DFT results

| Crystal | Space group | System | Theory | Remark | Result |
|---|---|---|---|---|---|
| Ti$_4$Mo | #166 | - | LAK | - | density of states within about 0.2 eV of the Fermi level 1.050 states/eV per atom |
| WMoTiC$_3$ | #174 | - | r²SCAN | - | density of states within about 0.2 eV of the Fermi level 0.689 states/eV per atom |
| HfTiSe$_3$Te | #156 | - | rVV10 | - | density of states within about 0.2 eV of the Fermi level 0.372 states/eV per atom; shear modulus (Hill average) 20.33 GPa; Young's modulus (Hill average) 50.68 GPa; elastic constant C11 86.62 GPa; elastic constant C12 19.56 GPa; elastic constant C13 15.33 GPa |
| Cu2ZnSnSeTe3 | Cm | - | AM05 | - | density of states within about 0.2 eV of the Fermi level 0.089 states/eV per atom |
| Ni$_5$Ag | #123 | in the Pd$_5$Ag lattice | GGA-PBEsol | doubtful: a control may not isolate what it is meant to, or may not be quite as described | density of states within about 0.2 eV of the Fermi level 1.717 states/eV per atom; spin polarisation near the Fermi level -78.80 %; largest spin moment on one atom 0.728 μB |
| Co2RuSn | Fm-3m | - | HSE06 | - | density of states within about 0.2 eV of the Fermi level 0.314 states/eV per atom; spin polarisation near the Fermi level -17.73 %; largest spin moment on one atom 2.156 μB |
| ordered Mg$_{0.75}$Zn$_{0.25}$Au | #123 | - | GGA-PBEsol | - | density of states within about 0.2 eV of the Fermi level 0.275 states/eV per atom; shear modulus (Hill average) 28.95 GPa; Young's modulus (Hill average) 79.29 GPa; elastic constant C11 117.9 GPa; elastic constant C12 91.15 GPa; elastic constant C13 96.26 GPa |
| NiB$_4$ | #166 | - | SG4 | - | density of states within about 0.2 eV of the Fermi level 0.171 states/eV per atom; shear modulus (Hill average) 165.5 GPa; Young's modulus (Hill average) 411.0 GPa; elastic constant C11 408.7 GPa; elastic constant C12 140.0 GPa; elastic constant C13 192.2 GPa |
| Ta$_2$Se$_3$ | #11 | (100) plane strained biaxially by -1.2% | GGA-PBEsol | - | density of states within about 0.2 eV of the Fermi level 0.357 states/eV per atom; energy relative to the unstrained cell 3.434 meV/atom; mean in-plane stress, positive in tension -2.438 GPa |
| Pt$_4$CuAl$_3$ | #123 | in the Ni$_4$CuAl$_3$ lattice | optB86b-vdW | - | density of states within about 0.2 eV of the Fermi level 0.343 states/eV per atom |
| α-NbPd$_3$ | - | (110) plane strained biaxially by -0.5% | WC | - | density of states within about 0.2 eV of the Fermi level 0.478 states/eV per atom; mean Fermi velocity 4.512 10⁵ m/s |
| CuPdAs | P4/nmm | on the lattice of RhPdAs | r2SCAN+SOC | - | density of states within about 0.2 eV of the Fermi level 0.483 states/eV per atom |
| VZn$_3$ | #194 | - | r²SCAN | - | density of states within about 0.2 eV of the Fermi level 0.347 states/eV per atom; spin polarisation near the Fermi level -2.67 %; largest spin moment on one atom 1.267 μB; energy relative to the Pm-3m structure 57.96 meV/atom |
| ZnHfSb | P4/nmm | - | HSE06 | - | density of states within about 0.2 eV of the Fermi level 0.350 states/eV per atom |
| TiCuGe | #189 | in the TiPdGe lattice | r²SCAN | - | density of states within about 0.2 eV of the Fermi level 0.955 states/eV per atom |
| WPd$_3$ | #139 | +2% strain along [110], no Poisson relaxation | HISS | - | density of states within about 0.2 eV of the Fermi level 0.451 states/eV per atom; mean Fermi velocity 5.798 10⁵ m/s; energy relative to the unstrained cell 7.238 meV/atom; uniaxial stress, positive in tension 7.668 GPa |
| Ti2As3S | P4mm | - | WC | doubtful | density of states within about 0.2 eV of the Fermi level 0.338 states/eV per atom |
| TiNbSiC | #187 | in the TiNbGaC lattice | MS2 | - | density of states within about 0.2 eV of the Fermi level 0.470 states/eV per atom |
| Ti$_3$Ag$_4$ | #139 | - | r²SCAN | - | density of states within about 0.2 eV of the Fermi level 0.461 states/eV per atom; spin polarisation near the Fermi level -0.68 %; largest spin moment on one atom 0.769 μB |
| CaZnSi3 | I4mm | - | HSE06 | - | density of states within about 0.2 eV of the Fermi level 0.241 states/eV per atom |
| ZrWGeSi$_3$ | #99 | - | GGA-PBEsol | - | density of states within about 0.2 eV of the Fermi level 0.289 states/eV per atom; shear modulus (Hill average) 132.5 GPa; Young's modulus (Hill average) 315.7 GPa; elastic constant C11 288.9 GPa; elastic constant C12 110.8 GPa; elastic constant C13 100.3 GPa |
| Ti$_3$S$_2$Te$_4$ | #156 | at p = 4 GPa | rVV10 | doubtful: the average over energy may be far from the value at the Fermi level itself, and can even change the other way | density of states within about 0.2 eV of the Fermi level 0.488 states/eV per atom |
| Ti$_2$Co$_2$Ag | #71 | - | r2SCAN+rVV10 | - | density of states within about 0.2 eV of the Fermi level 0.602 states/eV per atom; spin polarisation near the Fermi level 5.02 %; largest spin moment on one atom 1.025 μB |
| CoNi$_2$Ga | #123 | uniaxially strained by -2% along [001] | OFR2 | - | density of states within about 0.2 eV of the Fermi level 0.801 states/eV per atom; mean Fermi velocity 2.236 10⁵ m/s; spin polarisation near the Fermi level -73.05 %; largest spin moment on one atom 1.561 μB; energy relative to the unstrained cell 1.380 meV/atom; uniaxial stress, positive in tension -2.203 GPa |